According to transition-state theory on r2SCAN+rVV10, tricarbonyl(trimethylenemethane)ruthenium adsorbed on a full inhibitor layer of acetic acid (bound by AcOH → C2H3O2* + ½ H2; 6.8 per nm²) on Co (0001), bare (A = 1.47 nm², P = 10 Pa) (remark: not checked against measurements; with estimated vibrations) has a log10(θ) at adsorption-desorption equilibrium for the intact molecule, 250 °C, reactions ignored of -11.3.